Simulation summary

Q: What does PBEsol ΔSCF on r2SCAN+rVV10 geometries give for a surface Hf atom (bonded to 6 O, and to N of the adsorbate; 1.9 Å below the adsorbate-free surface's top heavy atom) beside the adsorbed product of the step O-H* + Sn(NMe2)4 → O-Sn(NMe2)3* + HNMe2 on hydroxylated monoclinic HfO2(-111), with 2.3 terminal OH, 2.3 bridging OH and 2.3 H2O per nm² (coverage 0.76 per nm²) (remark: its lab check passed, but had no case like this; its calibration, in a metal, may not carry over; the product may have lower forms; less sure for a transition metal in a compound)?
A: The core-level Hf 4f7/2 binding energy (from the vacuum level of the adsorbate-free surface, calibrated to one measured line) is 20.59 eV.